HSE03 gives vanadium tantalum niobium oxide (VTaNbO<sub>6</sub>) in C2/m a magnetization M of 0.33 μB per atom.

DFT (PBE) gives Fe<sub>3</sub>Pt<sub>6</sub>Ni<sub>2</sub>Ag intermetallic in C2/m (-1.2% (010) biaxial strain) a longest Ni bond length in the first coordination shell of 2.799 Å and a (010) out-of-plane strain of 1.058 %.

DFT (PBE) gives yttrium scandium vanadium oxide (YScV<sub>2</sub>O<sub>6</sub>) in P-3m1 (ferromagnetic) a unit cell dimension a of 3.363 Å, a unit cell dimension c of 12.25 Å, a crystal density of 4.590 g/cm^3 and an average distance from each atom to its closest neighbor of 2.023 Å.

LAK gives LuNi4Sn in F-43m a calculated band gap of 0.00 eV.

HSE06 hybrid DFT predicts that tantalum oxide (Ta<sub>2</sub>O<sub>5</sub>) in P-1 has a calculated band gap of 3.61 eV. Experiment gives Ta2O5 (phase not stated) a band gap of 4.0 eV (approximate).

MACE-MPA-0 (machine-learned potential) gives η2-AlCu (initially C2/m) a formation enthalpy of -0.21 eV/atom. Measurements on it find a formation enthalpy of -9.8 kcal/mol (298 K).

optB88-vdW gives Sc2AlAs3 in P-6m2 an atomic volume of 20.6 Å³/atom.

DFT (PBEsol) predicts that SrRuO3 in I4/mcm (+1.5% uniaxial strain along [100], other dimensions held) has a near-Fermi-level density of states (DOS, window half-width ≈ 0.2 eV) of 0.539 states/eV per atom, a spin polarization ratio near the Fermi energy of -21.30 %, a maximum local spin moment of 0.876 μB, a strain-induced change in total energy of 2.077 meV per atom and a stress along the uniaxial loading direction (positive for tension) of 3.968 GPa. Experiment gives unstrained SrRuO3 (perovskite, Pnma) an ordered moment of 1.4 μB (for Ru, neutron diffraction).

PBE+D3(BJ) predicts that TiSnS4 in P-3m1 (-2.4% biaxial strain in the (0001) plane) has a unit cell dimension a of 3.446 Å, a unit cell dimension c of 11.52 Å, a crystal density of 4.133 g/cm^3, an average distance from each atom to its closest neighbor of 2.477 Å, a minimum first-shell coordination distance d<sub>min</sub> of S of 2.429 Å and a longest S bond length in the first coordination shell of 2.525 Å.

r2SCAN+rVV10 predicts that PbZnSe2 in R-3m (remark: doubtful: it includes the strain energy of another functional's geometry) has a formation enthalpy of -0.57 eV/atom.

DFT (PBEsol) gives TaNb2CuAl7 in Cm an atomic volume of 15.6 Å³/atom.

DFT-LDA gives titanium selenide (Ti<sub>2</sub>Se) in P-3m1 (remark: doubtful) a near-Fermi-level density of states (DOS, window half-width ≈ 0.2 eV) of 0.449 states/eV per atom.

DFT (PBEsol) gives Hf<sub>2</sub>SnGeO<sub>8</sub> in Immm (+2.4% uniaxial deformation along [100], cell otherwise fixed) an average distance from each atom to its closest neighbor of 1.991 Å, a minimum first-shell coordination distance d<sub>min</sub> of Hf of 2.063 Å and a longest Hf bond length in the first coordination shell of 2.089 Å.

DFT (PBEsol) predicts that Mg<sub>2</sub>ScTa intermetallic in Pmm2 (+1% (001) biaxial strain) has an atomic volume of 20.3 Å³/atom.

PBE+U predicts that B3 MgSe has an elastic tensor component C<sub>44</sub> of 23.76 GPa, a Poisson's ratio ν<sub>H</sub> in the Hill approximation of 0.339, a v<sub>L</sub> (polycrystal) of 4.590 km s⁻¹, a polycrystalline shear wave velocity of 2.263 km s⁻¹ and a Debye characteristic temperature from elastic data of 252.5 K.

PBE+D3(BJ) predicts that TaW<sub>3</sub>S<sub>6</sub>Te<sub>2</sub> in P-6m2 has a near-Fermi-level density of states (DOS, window half-width ≈ 0.4 eV) of 0.212 states/eV per atom.